{"compound": "CsCrSe2", "space_group": "R-3m", "method": "PET-OMat-S (machine-learned potential)", "elastic constant C44 [GPa]": 22.48, "Poisson's ratio (Hill average)": 0.254, "longitudinal speed of sound in a polycrystal [km/s]": 3.662, "transverse speed of sound in a polycrystal [km/s]": 2.103, "elastic Debye temperature [K]": 232.2}
{"compound": "BSiAsN4", "space_group": "R3", "method": "GGA-PBEsol", "hole mass (harmonic mean over directions) [m_e]": 1.285}